DFT results

Task: estimate the r2SCAN+rVV10 result for an Ir(001)/MoB2(01−12) stack.
Answer: interface separation energy 5.15 J m⁻², metal–substrate work of adhesion Wa (not exceeding 2σ_metal) 5.15 J m⁻², wetting angle 63 ° and interface distance d_int 1.73 Å

Q: What does r2SCAN+rVV10 give for NaMgAs(001) covered by TiSi2(111) [Fddd] (remark: this method failed a lab check: work of separation)?
A: The work of separation per unit area is 0.55 J m⁻².

Q: What does r2SCAN+rVV10 give for TlErS2(0001) covered by NiAs(10-11) (remark: this method failed a lab check: work of separation)?
A: The work of separation per unit area is 0.63 J m⁻².

Task: estimate the r2SCAN+rVV10 result for SiGe(110) covered by NaYS2(10-14).
Answer: work of separation per unit area 0.69 J m⁻², shortest nearest-neighbour distance across the interface 2.32 Å and interfacial dipole -1.91 eV